DFT results

[PBE0-D3(BJ) on r²SCAN+rVV10 geometries] non-crystalline HfSiO4, reaction Si-O + HBr → Si-Br + H-O of one molecule with one Si-O bond, lowest among the bonds of this kind examined (remark: the same calculation in r2SCAN+rVV10 missed its lab check on reaction energies; a learned potential made the glass; the search is unsure in glasses with a metal; the attacked bond doesn't fully break): energy change on reaction, starting from the free gas and the gas-free glass (negative when favoured) = -0.59 eV
[RPBE//r²SCAN+rVV10] pristine InAs(110) surface, etch step *AsH2 + *AsH → *As + AsH3(g) (AsH3 forming from AsH2 and a neighbouring AsH; once the site has reacted with 3 HBr), 1.57 nm² slab cell (remark: not checked against measurements; other bonds change too; the initial surface may have a lower form): ΔE of reaction to fully separated products, at the best site located = -0.36 eV
[optB88-vdW//rev-vdW-DF2] HCOOH* dissociation to COOH* + H* on CH3/Ru(0001) with 5.9 CH3 species/nm², slab cell with a surface area of 1.02 nm² (remark: not checked against measurements): ΔE_r (each adsorbed species calculated separately) = -0.80 eV
[optB88-vdW//rev-vdW-DF2] reaction Ni(Cp)* → Ni* + (Cp)* on Al-terminated NiAl(100) (remark: this method puts whole depositions too far uphill): ΔE_r (each adsorbed species calculated separately) = -0.15 eV
[ωB97M-V//r²SCAN+rVV10] amorphous SiO2 with 4.1 OH per nm², reaction O-H* + O-SiI3* → (O)2SiI2* + HI (later ligand exchange; following O-H* + SiI4 → O-SiI3* + HI; the grafted Si is bonded to one O of the surface), 1.45 nm² cell (remark: not checked against measurements; one patch of a glass that a learned potential made): reaction energy to the separated products = 0.33 eV, reaction energy with products still adsorbed = -0.01 eV, product desorption energy = 0.34 eV
[r²SCAN+rVV10//rev-vdW-DF2] surface dissociation step CHCHCHCHCH* + * → CHCHCHCHC* + H* on Al/Ru-terminated RuAl(110) (remark: not checked against measurements; the slab's lower magnetic state isn't used): ΔE_r (each adsorbed species calculated separately) = -0.55 eV
[r²SCAN+rVV10] non-crystalline Na2Si2O5, reaction Na-O + HF → Na-F + H-O of one molecule with one Na-O bond, averaged over 3 representative bonds (remark: this method missed its lab check on reaction energies; a learned potential made the glass; the search is unsure in glasses with a metal; many such bonds gave no path; at some sites the attacked bond doesn't fully break): energy change on reaction, starting from the free gas and the gas-free glass (negative when favoured) = -0.97 eV
[r²SCAN+rVV10//rev-vdW-DF2] the reaction NH3* → NH2* + H* on Al/Cu-terminated θ-CuAl2(101) (remark: not checked against measurements): ΔE_r (each adsorbed species calculated separately) = -0.52 eV
[RPBE//rev-vdW-DF2] H2O* + I* → HI* + OH* on Al-terminated D0₂₃-ZrAl3(110) (remark: not checked against measurements): ΔE_r (each adsorbed species calculated separately) = 0.61 eV
[rev-vdW-DF2//r²SCAN+rVV10] hydroxylated rutile SnO2(110), with 4.7 terminal OH and 4.7 bridging OH per nm², reaction O-H* + O-Sn(iPr)(NMe2)2* → (O)2Sn(iPr)(NMe2)* + HNMe2 (later ligand exchange; following O-H* + Sn(iPr)(NMe2)3 → O-Sn(iPr)(NMe2)2* + HNMe2; the grafted Sn is bonded to one O of the surface), 1.29 nm² cell (remark: not checked against measurements; sensitive to the slab's thickness): reaction energy to the separated products = 0.20 eV, reaction energy with products still adsorbed = -0.60 eV, product desorption energy = 0.80 eV
[r²SCAN+rVV10//rev-vdW-DF2] ScI2_ads + H_ads → ScI_ads + HI_ads on the ScSi(010) surface (axes c < a < b) terminated by both Sc and Si (remark: this method puts whole depositions too far uphill): ΔE_r (each adsorbed species calculated separately) = 3.30 eV
[rev-vdW-DF2] reaction SiH4* → SiH3* + H* on Si-terminated tetragonal WSi2(112) precovered with 4.0 N(CH3)2 per nm², slab cell with a surface area of 1.24 nm² (remark: not checked against measurements): ΔE_r (each adsorbed species calculated separately) = -0.65 eV
[HSE06-D3(BJ)//r²SCAN+rVV10] β-Si3N4(0001), bare, reaction SiCl3* → SiCl2* + Cl* (further dissociation; following Si2Cl6 → SiCl3* + SiCl3*; the grafted Si is bonded to one N of the surface; SiCl3 = trichlorosilyl), in-plane supercell area 1.50 nm² (remark: not checked against measurements; the starting surface has a lower form): best-site reaction energy to the product, among the sites sampled = -0.79 eV
[RPBE//rev-vdW-DF2] NH3* dissociation to NH2* + H* on C6H6/Mo(321) with 1.2 C6H6 species/nm², slab cell with a surface area of 1.67 nm² (remark: not checked against measurements): ΔE_r (each adsorbed species calculated separately) = -1.35 eV
[rev-vdW-DF2] reaction H2* → 2 H* on Si-terminated MnP-type RhSi(011) (axes b < a < c) precovered with 12.6 Si per nm², slab cell with a surface area of 1.58 nm² (remark: not checked against measurements; the search may have missed a lower arrangement of the layer): ΔE_r (each adsorbed species calculated separately) = -0.62 eV
[rev-vdW-DF2] CH3C(O)CHC(CH2)O(ads) → CH2C(O)CHC(CH2)O(ads) + H(ads) on the Rh(100) surface (remark: not checked against measurements): ΔE_r (each adsorbed species calculated separately) = -0.44 eV
[rev-vdW-DF2] the reaction N2* → 2 N* on Al-terminated Ni2Al3(10-11) (remark: not checked against measurements): ΔE_r (each adsorbed species calculated separately) = -2.98 eV
[RPBE//rev-vdW-DF2] the reaction CH2CHCH2O* → CH2CHCHO* + H* on Ni(111) (remark: not checked against measurements): ΔE_r (each adsorbed species calculated separately) = -0.38 eV
[RPBE//rev-vdW-DF2] the reaction Al(CH3)(Cp)* → Al(Cp)* + CH3* on Al/Cu-terminated η2-CuAl(001) (axes b < c < a) (remark: this method puts whole depositions too far uphill): ΔE_r (each adsorbed species calculated separately) = -0.55 eV
[rev-vdW-DF2] the reaction HCHO* → HCO* + H* on Ir(111) precovered with 3.1 acac per nm², 1.61 nm² cell, acac: acetylacetonate (remark: not checked against measurements; the layer rearranges into a higher form than its reference, and a lower one may exist; the layer rearranges into a lower form than its reference; the layer has a lower arrangement that the search missed; the search may have missed a lower arrangement of the layer): ΔE_r (each adsorbed species calculated separately) = -0.37 eV
[r²SCAN+rVV10] hydroxylated m-HfO2(-111) with 2.3 terminal and 2.3 bridging OH per nm², reaction O-H* + O-SiH2(NEt2)* → (O)2SiH2* + HNEt2 (later ligand exchange; following O-H* + SiH2(NEt2)2 → O-SiH2(NEt2)* + HNEt2; the grafted Si is bonded to one O of the surface), A_cell = 1.31 nm² (remark: not checked against measurements): reaction energy, separated-product limit, at the best site found = 0.67 eV
[optB88-vdW//rev-vdW-DF2] SiH3CH3(ads) → CH3(ads) + SiH3(ads) on C54-TiSi2(131), Si/Ti-terminated, Miller indices referred to axes a < b < c (remark: not checked against measurements): ΔE_r (each adsorbed species calculated separately) = -0.34 eV
[optB88-vdW//rev-vdW-DF2] Si2Cl6* splitting into 2 SiCl3* on Si-terminated NbSi2(10-12) precovered with 3.9 Si per nm², slab cell with a surface area of 1.53 nm² (remark: not checked against measurements; the surface itself rearranges; the search may have missed a lower arrangement of the layer): ΔE_r (each adsorbed species calculated separately) = -1.54 eV
[ωB97M-V//r²SCAN+rVV10] bare TiO2-terminated tetragonal SrTiO3(001), etch step *OH + *OH → *O + H2O(g) (H2O forming from OH and a neighbouring OH; once the site has reacted with 2 HCl), 1.21 nm² slab cell (remark: not checked against measurements; the initial surface may have a lower form): reaction energy to the separated products = 2.13 eV, ΔE_rxn (to adsorbed products) = 0.78 eV